Simulation summary

ordered Sr$_{0.5}$Ca$_{0.5}$ZnO$_2$ [No. 31]; HSE; calculated E$_{gap}$ 3.84 eV
BiCuO$_3$(001) surface [No. 14], 4.2 Å film; r2SCAN+D3(BJ)-ATM; calculated E$_{gap}$ 0.57 eV
ZnCaGe(11-20) surface [No. 194], 8.5 Å film; HSE; calculated E$_{gap}$ 0.59 eV
Hf2AsP [R-3m], (10-10) surface, 6.4 Å film; HSE; calculated E$_{gap}$ 0.00 eV
ZrLu$_2$O$_5$(001) surface [No. 63], 10.7 Å film; HISS+SOC; calculated E$_{gap}$ 5.12 eV
SmCoGe [Pnma], (100) surface, 3.6 Å film; PBEsol+SOC (remark: doubtful); calculated E$_{gap}$ 0.00 eV
SnGe4Si [Cm], (010) surface, 6.1 Å film, hydrogen-capped; HSE12s; calculated E$_{gap}$ 2.02 eV
NbHf$_3$CN$_2$(010) surface [No. 44], 11.3 Å film; v2-sregTM; calculated E$_{gap}$ 0.00 eV
W$_2$Nb(100) surface [No. 65], 9.5 Å film; HSE; calculated E$_{gap}$ 0.00 eV
MnTl$_2$Cl$_2$Br$_4$(101) surface [No. 139], 11.4 Å film; HISS; calculated E$_{gap}$ 1.38 eV
AlNiW [No. 65]; HSE; calculated E$_{gap}$ 0.00 eV
ZnAgNiLa$_2$(010) surface [No. 11], 9.0 Å film; mBEEF; calculated E$_{gap}$ 0.00 eV
BaLi$_2$SiTe$_4$ [No. 121]; HSEsol; calculated E$_{gap}$ 1.34 eV
AlAgZr, (100)-oriented film, about 11 Å thick, with Zn for the outermost Ag; HSE; calculated E$_{gap}$ 0.00 eV
Al$_2$Ge$_2$O$_7$ [No. 15]; DFT-LDA; calculated E$_{gap}$ 3.51 eV
Al$_3$AgTi$_2$ [No. 156]; rVV10; calculated E$_{gap}$ 0.00 eV
InCaN [No. 129]; GAM; calculated E$_{gap}$ 0.00 eV
Co$_2$Sr$_3$O$_4$Cl$_2$(101) surface [No. 139], 3.8 Å film; r²SCAN; calculated E$_{gap}$ 0.00 eV
YAgSe2 [P-3m1], (11-20) surface, 4.0 Å film; HISS; calculated E$_{gap}$ 2.72 eV
InBa$_2$O$_4$(100) surface [No. 139], 10.5 Å film; DFT-LDA; calculated E$_{gap}$ 0.00 eV
InCuAu [No. 107]; HSE; calculated E$_{gap}$ 0.00 eV
AlPSe$_3$ [No. 146], 2D sheet, 1 layer; HSE06+D3(BJ); calculated E$_{gap}$ 1.34 eV
MgPtAs [F-43m], (110) surface, 8.6 Å film; HSE; calculated E$_{gap}$ 0.00 eV
ordered Mg$_{0.5}$Cd$_{0.25}$Zn$_{0.25}$Te(11-20) surface [No. 160], 9.0 Å film; HISS; calculated E$_{gap}$ 3.15 eV